Crystal	Space group	Functional	Volume [A^3/atom]
NbNiGe	I4/mmm	SOGGA	14